{"formula": "Ra3P2S8", "sg": "P-3m1, trigonal", "xc": "r²SCAN+rVV10", "3p-projected electron count per P site in the occupied bands": 2.8, "3p-projected electron count per S site in the occupied bands": 4.9, "DOS-weighted average of E − E_VBM over occupied S 3p states [eV]": -1.99}
{"formula": "Ca2Pd3P", "sg": "R-3m", "xc": "r2SCAN", "4d-projected electron count per Pd site in the occupied bands": 9.4, "occupied Pd 4d band centre relative to EF [eV]": -3.52, "3p-projected electron count per P site in the occupied bands": 4.0, "occupied P 3p band centre relative to EF [eV]": -4.33}